Simulation summary

Within PBEsol ΔSCF on r2SCAN+rVV10 geometries, a surface Hf atom (bonded to 8 O; 2.2 Å below the adsorbate-free surface's top heavy atom) beside reacted XeF2 (split into Xe (with no bond to the surface) and 2 × F (on Hf)) on hydroxylated m-HfO<sub>2</sub>(-111) surface with terminal OH, bridging OH and H<sub>2</sub>O coverages of 2.3, 2.3 and 2.3 nm⁻² (coverage 0.76 per nm²) (remark: its lab check passed, but had no case like this; other products may be lower; less sure for a transition metal in a compound) is found to have a Hf 4f7/2 core-level shift with respect to the substrate line of 0.09 eV.